Calculated properties

Calculations on a Na atom occupying a Zn lattice site (Na<sub>Zn</sub>) in MgZn<sub>7</sub>Se<sub>8</sub> (F-43m, #216) (site 24g of an ordered alloy, 4 Se neighbours, ⟨d⟩ = 2.46 Å) with DFT-HSE06 yield a nearest-neighbour Na–Se distance, charge state -1 of 2.65 Å and a Na off-site displacement, q = -1 of 0.03 Å.